Calculated properties

Crystal, Case, Method, Remark, Result
Ru(cyclo[C(CH2CH2)CHCHCHCHCH])(chd) adsorbed on Ru(10-15), "chd: 1,3-cyclohexadiene", rev-vdW-DF2, "this method missed its lab check; a bond is so stretched that an adsorbate may be little more than its pieces; some starts fell apart, so it may be short-lived", formation energy referenced to solid Ru and gas-phase CH4 and H2 10.05 eV
N_O defect in a-In-Zn-O (In/Zn = 1/2), "averaged over sites, Fermi level at EC, chemical potentials from ½N2 and ½O2", DD-PBE0, "a learned potential made the glass; not checked against measurements, and a related check on crystals missed", E^f (q = +1) 5.37 eV; E^f (q = -1) 3.77 eV
CCHCHCHCCH2CH2CHO adsorbed on Rh(111), -, r2SCAN+rVV10//rev-vdW-DF2, "the same calculation in rev-vdW-DF2 missed its lab check; some starts fell apart, so it may be short-lived; the slab's lower magnetic state isn't used", "formation energy (gas-phase references: CH4, H2O, H2) 7.68 eV"
CC(C)O adsorbed on Mo(111), -, r2SCAN+rVV10//rev-vdW-DF2, the same calculation in rev-vdW-DF2 missed its lab check, "formation energy (gas-phase references: CH4, H2O, H2) 3.51 eV"
chlorine substituting for oxygen in amorphous InGaZnO4 with a low density of 5.24 g/cm³, "host O site (original neighbors: Ga 1.82 Å, Zn 1.90 Å, In 2.11 Å), Fermi level: CBM, references: 1/2 Cl2, 1/2 O2", DD-PBE0, a learned potential made the glass; not checked against measurements; one site in one model, E^f (q = +1) 2.32 eV
IrF2/Ir(111), -, r2SCAN+rVV10//rev-vdW-DF2, the same calculation in rev-vdW-DF2 missed its lab check, formation energy referenced to solid Ir and gas-phase HF and H2 1.19 eV
"SiH3(ads) on TiSi(210) (Si-term., b < c < a)", -, RPBE//rev-vdW-DF2, the same calculation in rev-vdW-DF2 missed its lab check, formation energy ΔEf with respect to gaseous SiH4 and H2 -0.37 eV
H_i near the a-HfO2/a-InGa3Zn2O8 interface, "3.8 Å inside a-HfO2 from interface 2, coordinated by 1 O (q = +1) or 3 Hf (q = -1), EF = EV of a-InGa3Zn2O8, H2 molecule reference", DFT (r2SCAN), one site in one model; not checked against measurements, defect formation energy E_f for q = +1 -2.21 eV; defect formation energy E_f for q = 0 2.19 eV
nitrogen-on-oxygen substitutional defect in amorphous indium-gallium-zinc oxide (In:Ga:Zn molar ratio of 3:2:1), "O site originally coordinated by Ga (1.97 Å) and three In (2.12, 2.19, 2.22 Å), EF at the CBM, referenced to ½N2 and ½O2", HISS, "a learned potential made the glass; not checked against measurements, and a related check on crystals missed; one site in one model", E^f (q = +1) 6.39 eV; E^f (q = -1) 3.90 eV
Cl on O's site in amorphous In-Ga-Zn oxide (In:Ga:Zn = 1:1:2), "at an O site originally bonded to Zn at 1.94 Å, Zn at 2.00 Å, In at 2.12 Å, Ga at 2.14 Å, Fermi level at the conduction band minimum, against ½Cl2 and ½O2", HSE06 (relaxed in HSE06), a learned potential made the glass; not checked against measurements; one site in one model; includes a lasting rearrangement of the glass, E^f (q = -1) 3.27 eV
CCCCC adsorbed on Si-terminated tetragonal MoSi2(112), -, r2SCAN+rVV10//rev-vdW-DF2, the same calculation in rev-vdW-DF2 missed its lab check; the surface itself rearranges, formation energy ΔEf with respect to gaseous CH4 and H2 9.41 eV
CH3N on the Co/Si-terminated (110) surface of CoSi2, -, r2SCAN+rVV10//rev-vdW-DF2, the same calculation in rev-vdW-DF2 missed its lab check, "formation energy (gas-phase references: CH4, NH3, H2) 0.17 eV"
Ta((CH3)3CN)(N(CH3)2) adsorbed on Al-terminated Al3Ta(110), -, RPBE//rev-vdW-DF2, the same calculation in rev-vdW-DF2 missed its lab check, "formation energy relative to Ta(s), CH4(g), NH3(g) and H2(g) 5.39 eV"
cyclo[CCCHCHCHCH]* on Al-terminated Al3Ti(110), -, optB88-vdW//rev-vdW-DF2, the same calculation in rev-vdW-DF2 missed its lab check, formation energy ΔEf with respect to gaseous CH4 and H2 6.68 eV